Computed values

With MS2, we obtain for Pt7Zn2 (P-31m) a density of states within about 0.4 eV of the Fermi energy of 0.710 states/eV per atom.
Calculations on V3Mo5N8 (P-3m1) with PBEsol yield a density of states within about 0.4 eV of the Fermi energy of 0.477 states/eV per atom.
With rMS-RPBEl, we obtain for Sc-site Zr (Zr(Sc)) in CaScB4 (P6/mmm) (1 out of 4) a density of states within about 0.4 eV of the Fermi energy of 0.230 states/eV per atom.
Calculations on Hg substituting for In in LaZnIn (P63mc) (1 in 8) with r²SCAN+SOC yield a density of states within about 0.4 eV of the Fermi energy of 0.464 states/eV per atom.
Calculations on a neutral Zr-on-Y antisite (Zr(Y)) in Y4ZrN5 (I4/m) (30-atom host supercell) with PBEsol yield a density of states within about 0.4 eV of the Fermi energy of 0.179 states/eV per atom.
With r²SCAN+SOC, we obtain for a neutral Si interstitial in SnSi15 (P3m1) (64-atom cell) (remark: doubtful: a label or description may not fit the structure that was computed) a density of states within about 0.4 eV of the Fermi energy of 0.084 states/eV per atom.
Calculations on Cu-site Pd (Pd(Cu)) (next to 6 Al and 6 Cu) in Ag2Cu2Al3 (R3m) (1 out of 8) with HISS yield a density of states within about 0.4 eV of the Fermi energy of 0.223 states/eV per atom.
With PBEsol, we obtain for Rh-site Ru (Ru(Rh)) in La2RhAs2 (P6_3/mmc) (1 out of 6) a density of states within about 0.4 eV of the Fermi energy of 0.532 states/eV per atom.